Calculated properties

- ZrNbV4 (space group F-43m), Hf substituting for Zr, 1 in 4: LAK (remark: doubtful: it includes the strain energy of another functional's geometry) ΔE_sub -0.20 eV
- B₃Ni₅ (space group #69), Zn(Ni) (4-fold site), 1 in every 20 substituted: HSE ΔE_sub 0.93 eV